Calculated properties

DFT-HSE06 predicts that AgPt(SO4)2 (C2/m) has a sizes of the largest moments within atomic spheres (Pt) of 0.57 μB.
DFT-HSE06 gives Mn2GeO4 (Imma) a sizes of the largest moments within atomic spheres (Mn) of 4.24 μB.
DFT-HSE06 gives Na2SrU2O7 (I4/mmm) a sizes of the largest moments within atomic spheres (U) of 0.85 μB.
DFT-HSE06 gives Sr3Cr2MoO9 (P-3m1) a sizes of the largest moments within atomic spheres (Cr) of 2.33 μB.
DFT-HSE06 predicts that NdMgNi4H7 (F-43m) (remark: 4f moments left out) has a sizes of the largest moments within atomic spheres (Ni) of 0.66 μB.
DFT-HSE06 gives Mn3FeCr8O16 (Cm) a sizes of the largest moments within atomic spheres (Mn) of 4.04 μB, a sizes of the largest moments within atomic spheres (Fe) of 3.34 μB and a sizes of the largest moments within atomic spheres (Cr) of 2.47 μB.
DFT-HSE06 predicts that NaFe2Mo2O8(OH)·H2O (Cm) has a sizes of the largest moments within atomic spheres (Fe) of 3.45 μB.
DFT-HSE06 predicts that MnNb3(PO4)6 (P1) has a sizes of the largest moments within atomic spheres (Mn) of 3.33 μB.
DFT-HSE06 gives NaCuZr2F11 (P-1) a sizes of the largest moments within atomic spheres (Cu) of 0.84 μB.
DFT-HSE06 gives Fr2RbPdF6 (I4/mmm) a sizes of the largest moments within atomic spheres (Pd) of 0.62 μB and a sizes of the largest moments within atomic spheres (F) of 0.12 μB.
DFT-HSE06 gives BaMgWF7 (P21/c) a sizes of the largest moments within atomic spheres (W) of 1.46 μB.
DFT-HSE06 predicts that ZnFeRhO4 (Imma) has a sizes of the largest moments within atomic spheres (Fe) of 4.06 μB and a sizes of the largest moments within atomic spheres (O) of 0.19 μB.
DFT-HSE06 predicts that Sr2MnAmO6 (Fm-3m) has a sizes of the largest moments within atomic spheres (Am) of 4.45 μB and a sizes of the largest moments within atomic spheres (Mn) of 2.67 μB.
DFT-HSE06 gives Sr4FeSnO8 (P4/mmm) a sizes of the largest moments within atomic spheres (Fe) of 3.52 μB.
DFT-HSE06 gives Na4In3RuO8 (R-3m) a sizes of the largest moments within atomic spheres (Ru) of 0.70 μB.
DFT-HSE06 predicts that C2H12CuN8O8 (C2/c) has a sizes of the largest moments within atomic spheres (Cu) of 0.71 μB.